Simulation summary

Within HSE06 on r²SCAN+rVV10 geometries, 3-layer MoSe₂ with AbA BcB CaC stacking (stacking notation starts at the bottom, capitals mark anions) (remark: not checked against measurements) is found to have an electrostatic potential offset of layer 2 relative to layer 1 (averaged over each layer's atoms, layers labelled from the bottom) of -38.8 mV and an electrostatic potential offset of layer 3 relative to layer 2 (averaged over each layer's atoms, layers labelled from the bottom) of -54.1 mV.

a single Mo adatom on the Cu(111) surface alloy with 25 at.% Bi in the outermost layer was studied in transition-state theory on PBEsol with r²SCAN+rVV10's prefactor (remark: not checked against measurements; the adatom is metastable, as it's lower once it enters or rearranges the surface; functionals disagree on its spin; the added element's arrangement is assumed; the prefactor is assumed, and may be tenfold off), where its kex per path, adatom ↔ surface atom (T = 25 °C) equals 0.00080 s⁻¹, its kex per path, adatom ↔ surface atom (T = 100 °C) equals 1.0 s⁻¹, its kex per path, adatom ↔ surface atom (T = 250 °C) equals 3500 s⁻¹ and its kex per path, adatom ↔ surface atom (T = 400 °C) equals 320000 s⁻¹.

wurtzite-structure AlN with 33.3% of its cation sites occupied by Gd ((0001) film, -1% biaxial strain, one Al₃₂Gd₁₆N₄₈ SQS) was studied in r2SCAN meta-GGA (remark: not checked against measurements), where its lattice constant a equals 3.322 Å and its c-axis length equals 5.299 Å.

Within RPBE, a 2-atom iridium cluster on the bare (001) face of β-Mo₂N (most stable structure located, not reacted with the substrate) (remark: the same calculation in r2SCAN+rVV10 missed its lab check; rests on an intact structure that is metastable against reacting with the surface) is found to have a binding energy per atom relative to isolated adatoms (positive = bound) of -0.50 eV, an energy to remove one atom from the cluster as an isolated adatom of -1.00 eV, an energy per metal atom referenced to the bulk phase of the metal of 1.37 eV and a binding energy per atom relative to free atoms (positive = bound) of 5.16 eV.